Simulation summary

crystal, symmetry, case, functional, remark, result
"B-substituted Al0.67Sc0.33N in the layered hexagonal phase, kept flat, with B at 16.7% cation-site occupancy", -, "on a wurtzite-phase (0001) template at +3% epitaxial strain, single quasirandom Al24Sc16B8N48 supercell", r²SCAN+rVV10, not checked against measurements, total energy difference with respect to the wurtzite-phase film 163.7 meV per formula unit
Nb3Be2, "P4/mbm, no. 127", r2SCAN-relaxed structure, LAK + Boltzmann transport with a constant mean free path, the same calculation in r2SCAN missed its lab check, "ordinary low-field Hall coefficient RH for B ∥ a at 295 K (negative for electrons) 1.29 ×10⁻¹⁰ m³/C; weak-field ordinary Hall constant at 295 K for a c-axis field (positive if hole-like) 3.96 ×10⁻¹⁰ m³/C; ordinary ⟨RH⟩ (295 K, B → 0, orientation average) 2.18 ×10⁻¹⁰ m³/C"
pristine β-Si3N4(0001), -, "C atom (bonded to 2 C and N) of intact adsorbed aniline, coverage = 0.67/nm2", r²SCAN ΔSCF on r²SCAN+rVV10 geometries, "not checked against measurements; the surface is metastable, as it has a lower form", C 1s CLS (ref. C bonded to N and 2 C in gaseous aniline) -0.19 eV; initial-state part of the C 1s shift (relative to C bonded to N and 2 C in gaseous aniline) 1.39 eV; final-state (screening) part of the C 1s shift (relative to C bonded to N and 2 C in gaseous aniline) -1.58 eV
gaseous InMe2(CF3)⁺, -, "doublet, cation of: dimethyl(trifluoromethyl)indium", ωB97X-D3(BJ), -, shortest central atom–ligand distance d(In–C) 2.084 Å; longest centre–ligand distance r_max(In–C) 2.924 Å; smallest ∠(C–In–C) 92 °; θ_max(C–In–C) 176 °